Task: estimate the HSE12s result for BaNi3Cu2 (space group P6/mmm).
Answer: electronic DOS in a window of about ±0.2 eV centered on the Fermi energy 0.355 states/eV per atom

Task: estimate the DFT (PBEsol) result for YZn2Al2 (space group I4/mmm).
Answer: electronic DOS in a window of about ±0.2 eV centered on the Fermi energy 0.263 states/eV per atom, VRH shear modulus G 55.71 GPa, polycrystalline Young's modulus (Hill) 138.3 GPa, C11 149.8 GPa, C12 46.72 GPa and C13 67.08 GPa